DFT results

The (110) face of ScCuSe2 (C2/m, no. 12) (slab thickness = 11.1 Å) was studied in DFT-r2SCAN, where its ionisation energy equals 5.38 eV. Within DFT-r2SCAN, a Ru atom occupying a Rh lattice site (Ru(Rh)) in EuRhAl4Si2 (P4/mmm, no. 123) (on 1 of 4 sublattice sites) is found to have an energy of substitution of 0.84 eV. ordered Sc4CNSe0.5S1.5 (C2/m, no. 12) was studied in DFT-PBEsol, where its average volume per atom equals 14.6 Å^3/atom. A nanosheet of Ga2S2Te (R-3m, no. 166) (number of layers: 1) was studied in rVV10, where its cleaving energy equals 0.39 J m-2. Within r2SCANh, a Na atom occupying an Ag lattice site (Na(Ag)) (site 2 of 2) in Ag2ZnSiO4 (Pc, no. 7) (on 1 of 8 sublattice sites) is found to have a computed width of the largest electronic gap close to EF of 2.078 eV and a computed energy gap between occupied and unoccupied states of 2.078 eV. Within DFT-r2SCAN, P substituting for B in AlB2-type MgB2 (P6/mmm) (1 in 48) is found to have an energy of substitution of -0.43 eV. Within DFT-PBEsol, a neutral interstitial F atom (F(i)) in ordered In0.75Al0.25P0.75As0.25 (Cm, no. 8) (relative to the pure elements, supercell of 32 atoms) is found to have an E_f of -2.37 eV. Within vdW-DF3-opt2, ordered GaP0.5As0.5 (P4/mmm, no. 123) is found to have an average volume per atom of 18.2 Å^3/atom. Within rev-vdW-DF2, a (11-20)-oriented film of La2PtPd (around 8 Å thick, {110} surface in the parent cubic setting) is found to have a DOS within ~0.2 eV of EF of 0.669 states/eV per atom. Rb2LiRhH6 (P-3m1, no. 164) was studied in DFT-PBEsol, where its isotropic shear modulus μ (Hill approximation) equals 10.09 GPa, its VRH Young's modulus equals 25.15 GPa, its elastic modulus C11 equals 36.77 GPa, its elastic modulus C12 equals 11.91 GPa and its elastic modulus C13 equals -2.15 GPa. Sr3CaRh2Ag2N2 (Fmmm) was studied in DFT-PBEsol, where its DOS within ~0.4 eV of EF equals 0.387 states/eV per atom, its isotropic shear modulus μ (Hill approximation) equals 37.99 GPa, its VRH Young's modulus equals 97.23 GPa, its highest zone-center phonon frequency of the computed cell equals 813.7 1/cm, its mixing enthalpy with respect to P4/mmm Ca2RhAgN and P4/mmm Sr2RhAgN equals 10.47 meV/atom and its ν (Hill average) equals 0.280. Within r2SCAN+rVV10, a Pt atom occupying a Ni lattice site (Pt(Ni)) in WNi3 (Pm-3n, no. 223) (Pt doping level: 16.7%) is found to have a DOS within ~0.4 eV of EF of 0.377 states/eV per atom. The (110) surface of HfZr5In4 (P4/mmm) (4.4 Å film) was studied in DFT-r2SCAN, where its DOS within ~0.2 eV of EF equals 1.724 states/eV per atom. Within DFT-HSE06, the (100) face of Sc3As2Se (Immm, no. 71) (slab thickness = 7.6 Å) is found to have a computed band-gap energy of 0.00 eV. LaYMo2O8 (I-4m2, no. 119) was studied in PBEsol+SOC, where its net magnetization equals 0.16 μB/atom. Within PBEsol+SOC, a (0001)-oriented film of Fe2Co3 (thickness ≈ 10 Å, indexed as {111} in the underlying cubic cell, Mn substituted for the outermost Fe) (remark: doubtful) is found to have a computed band-gap energy of 0.00 eV. The (100) face of BaNiO2 (Cmcm, no. 63) (slab thickness = 5.6 Å) was studied in GAM, where its ionisation energy equals 2.34 eV. The (0001) surface of RhPt2Ga2 (P-3m1) (10.4 Å film) was studied in DFT-r2SCAN (remark: doubtful), where its DOS within ~0.2 eV of EF equals 0.400 states/eV per atom. Within DFT-PBEsol, MnFe3Co2Ni4 (Pmm2) (remark: doubtful) is found to have a Co–neighbour distance averaged over the 12 closest atoms of 2.457 angstrom. A Br atom occupying a Te lattice site (Br(Te)) (site 2 of 2) in CaIn2Te4 (Cccm, no. 66) (on 1 of 16 sublattice sites) was studied in DFT-HSE06, where its computed width of the largest electronic gap close to EF equals 1.035 eV and its computed energy gap between occupied and unoccupied states equals 0.000 eV. Within r2SCAN+rVV10, a nanosheet of ScGe2Sb3Te8 (Cm, no. 8) (2 monolayers) is found to have a mean nearest-neighbour distance of 2.918 angstrom, a thickness d from the bottommost to the topmost atom of 24.70 angstrom and a mean spacing of neighbouring layers of 13.88 angstrom. Within DFT-r2SCAN, SrAuSn (P-6m2, no. 187) is found to have a DOS within ~0.4 eV of EF of 0.321 states/eV per atom. A neutral W monovacancy (V(W)) (site 1 of 8) in ordered Ta0.75Nb0.25W2 (P3m1, no. 156) (relative to the pure elements, supercell of 36 atoms) was studied in mBEEF (remark: doubtful: it includes the strain energy of another functional's geometry), where its E_f equals 4.35 eV. Within r2SCAN+D3(BJ), a F atom occupying a S lattice site (F(S)) (site 2 of 3) in Hf3Ta2S3Se7 (P3m1, no. 156) (on 1 of 9 sublattice sites) is found to have an energy of substitution of -1.53 eV. A P atom occupying an O lattice site (P(O)) in Ti6O (C2/m, no. 12) (on 1 of 4 sublattice sites) was studied in MACE-MPA-0 (machine-learned potential), where its energy of substitution equals 4.45 eV. A Ca atom occupying a Pd lattice site (Ca(Pd)) in PdCoO2 delafossite (on 1 of 7 sublattice sites) was studied in r2SCAN+SOC, where its energy of substitution equals -2.77 eV. Within HISS, the (010) surface of Ga3N2P (Cmc21) (8.8 Å film) is found to have a computed band-gap energy of 3.03 eV. A P atom occupying an O lattice site (P(O)) (next to 1 Cd and 3 Zn) in ordered Mg0.5Cd0.25Zn0.25O (P3m1, no. 156) (on 1 of 16 sublattice sites) was studied in SevenNet-l3i5 (machine-learned potential), where its energy of substitution equals 3.43 eV. Within DFT-PBEsol, a Ge atom occupying a Si lattice site (Ge(Si)) (site 2 of 5) in SnSi5C6 (Cm, no. 8) (on 1 of 15 sublattice sites) is found to have a computed width of the largest electronic gap close to EF of 1.890 eV and a computed energy gap between occupied and unoccupied states of 1.890 eV. Within DFT-r2SCAN, In substituting for Mo in MgMoN2 (P63/mmc) (1 in 8) is found to have a lattice constant a of 2.950 angstrom, a unit-cell parameter c of 10.50 angstrom, a ⟨dNN⟩ (dopant site, 6-fold coordination) of 2.218 angstrom and a relative change in mean atomic volume of 2.594 %. Within LDA+SOC, InAlSe3 (R3m, no. 160) is found to have a directionally averaged hole effective mass (harmonic mean) of 0.545 mₑ. Within DFT-PBEsol, a (001)-oriented film of ScGe (thickness ~10 Å, Y replacing the outermost Sc atoms) is found to have a mean nearest-neighbour distance of 2.698 angstrom, a thickness d from the bottommost to the topmost atom of 8.037 angstrom and a substituent–host nearest-neighbor distance in the film of 2.795 angstrom.